Simulation summary

RPBE//rev-vdW-DF2 predicts that H2O2* dissociating to OOH* + H* on Rh(111) at 2.5 Me-amd/nm² (1.57 nm² cell, Me-amd: N,N'-dimethylacetamidinate) (remark: a reactant or product has no intact minimum) has a forward activation barrier from the adsorbed reactant of 0.76 eV.

optB88-vdW//rev-vdW-DF2 gives the reaction Ru(EtCp)2* → Ru(cyclo[C(CHCH3)CHCHCHCH])(EtCp)* + H* on Ru(0001) precovered with 7.5 CO per nm² (1.59 nm² cell) (remark: the same calculation in rev-vdW-DF2 missed its lab check on clean surfaces' barriers) a forward activation barrier from the adsorbed reactant of 0.64 eV and a transition-state energy relative to that on the clean surface, both referenced to the gas phase of -0.27 eV.

rev-vdW-DF2 gives scission of surface-bound CHC(O)CO into surface-bound CHCO and CO on Ir(100) (remark: this method missed its lab check) a forward activation barrier from the adsorbed reactant of 0.07 eV.

r²SCAN+rVV10//rev-vdW-DF2 predicts that the decomposition of adsorbed Mo((CH3)3CN)2Cl2 into Mo(CH3C(CH2)(CH3)N)((CH3)3CN)Cl2* plus H* on molybdenum ((110) facet) preloaded with 6.8 Cl per square nanometre (1.75 nm² cell) (remark: the same calculation in rev-vdW-DF2 missed its lab check on clean surfaces' barriers; a ligand has nearly left the adsorbed molecule) has a forward activation barrier from the adsorbed reactant of 0.84 eV.

rev-vdW-DF2 gives Si3H8* → SiH3SiH2SiH2* + H* on the Si-terminated CoSi2(111) surface with 1.8 PF3/nm² preadsorbed (1.12 nm² cell) (remark: this method missed its lab check on clean surfaces' barriers) a forward activation barrier from the adsorbed reactant of 0.53 eV, an activation barrier for the back reaction starting from separately adsorbed products of 1.32 eV and an energy of the activated complex relative to the reactant in the gas phase of -0.08 eV.